r²SCAN+rVV10 gives the etch step (*O)3SiCl + H2O(g) → (*O)2SiCl(OH) + *OH (H2O breaking the Si-O back bond) on α-cristobalite SiO2(101) surface with 4.9 single silanols/nm² (1.63 nm² cell) a vacuum-referenced highest occupied eigenvalue of the slab prior to the step of -8.23 eV, a slab LUMO energy vs. vacuum before the reaction step of -1.58 eV and a dipole change Δμ per cell along the outward surface normal (TS minus starting surface) of 0.15 e Å.